Task: estimate the SevenNet-0 (machine-learned potential) result for Ta₃TeS in Cmcm (remark: doubtful: it includes the strain energy of another functional's geometry).
Answer: mixing enthalpy with respect to I4/mmm Ta₃Te₂ and I4/mmm Ta₃S₂ -16.87 meV per atom

Task: estimate the rev-vdW-DF2 result for Ta₆TeS₃ in Amm2 (remark: doubtful).
Answer: mixing enthalpy with respect to I4/mmm Ta₃Te₂ and I4/mmm Ta₃S₂ -3.301 meV per atom